[r2SCAN+rVV10] HI (space group #15): mean Bader atomic volume of hydrogen = 7.6 Å^3, mean Bader atomic volume of iodine = 47.8 Å^3
[r2SCAN meta-GGA] ScRh3 (space group P63/mmc): lightness (L*) = 82, CIELAB a* (+ red, − green) = 1, CIE 1976 b* coordinate = 2, C*ab = 2
[r2SCAN meta-GGA] Ti2FeCo3 (space group R-3m): ΔHf = -0.24 eV atom⁻¹
[r2SCAN+rVV10] BaLaMn2Se5 (space group #123): light transmittance τv of a 10 nm layer = 62 %, spectral extent of optical hyperbolicity = 0.63 eV, average interband ε₂ between 800 and 2500 nm = 0.70
[r2SCAN+rVV10] C20H34N2NiO10 (space group #2): magnetic moment per atom = 0.03 μB/atom
[r2SCAN meta-GGA] LaTi2Co2 (space group #139): unscreened Drude ħω_p = 3.65 eV, lowest bare plasma energy over all polarisations = 2.90 eV, lowest bulk plasmon energy = 13.15 eV, solar energy absorption of an opaque layer = 40 %, light transmittance τv of a 10 nm layer = 16 %, spectral extent of optical hyperbolicity = 0.00 eV
[r2SCAN meta-GGA] Sc5Ga2Sn (space group I4/mcm) (remark: metallic, and in good metals electrons carry most of the heat): Pugh ratio (K/G) = 1.60, longitudinal elastic wave velocity (vl) = 5.50 km s⁻¹, transverse sound velocity = 3.21 km s⁻¹, Debye sound velocity vD = 3.56 km s⁻¹, Debye temperature = 380 K, minimum lattice thermal conductivity = 0.85 W m⁻¹ K⁻¹
[r2SCAN+rVV10 shifted to the HSE06 gap] Rb2ZnTiS4 (space group #70): long-wavelength refractive index = 2.06, electronic part of the relative permittivity (εel) = 4.24, index of refraction at 589 nm = 2.16, Δn (long-wavelength limit) = 0.132, birefringence (λ = 589 nm) = 0.162, Abbe's number = 14
[r2SCAN meta-GGA] YScO2S (space group #99): ΔHf = -3.39 eV atom⁻¹
[r2SCAN meta-GGA] La2MnIn8 (space group #123): magnitude of CQ(Mn) = 7.94 MHz, Mn NQR frequency ν_NQR (highest line) = 2.38 MHz
[r2SCAN meta-GGA] SrMgPt2Al2 (space group P-3m1): distance between the nearest platinum and aluminum atoms = 2.54 Å, distance between the nearest magnesium and aluminum atoms = 2.84 Å, distance between the nearest strontium and platinum atoms = 3.44 Å
[r2SCAN meta-GGA] La2Ir3ZnP4 (space group P-4m2): distance between the nearest iridium and phosphorus atoms = 2.37 Å, distance between the nearest zinc and phosphorus atoms = 2.51 Å, distance between the nearest lanthanum and phosphorus atoms = 3.15 Å